GGA-PBEsol predicts that Mg8Ga2SnPb (I4/mmm) has a longitudinal sound velocity vl (polycrystalline) of 4.475 km s⁻¹, a transverse elastic wave velocity in the polycrystal of 2.563 km s⁻¹ and an elastic Debye temperature θD of 293.4 K. GGA-PBEsol gives orthorhombic ordered SrNi₂Mg₀.₅Zn₂.₅ (#65) a longitudinal sound velocity vl (polycrystalline) of 4.619 km s⁻¹, a transverse elastic wave velocity in the polycrystal of 2.497 km s⁻¹ and an elastic Debye temperature θD of 325.2 K. GGA-PBEsol predicts that orthorhombic WTiZrSi₂ (#65) has a longitudinal sound velocity vl (polycrystalline) of 6.575 km s⁻¹, a transverse elastic wave velocity in the polycrystal of 3.883 km s⁻¹ and an elastic Debye temperature θD of 512.5 K. PET-OMat-S (machine-learned potential) gives Hf2FeCu (Fm-3m) a longitudinal sound velocity vl (polycrystalline) of 4.064 km s⁻¹, a transverse elastic wave velocity in the polycrystal of 1.898 km s⁻¹ and an elastic Debye temperature θD of 251.9 K.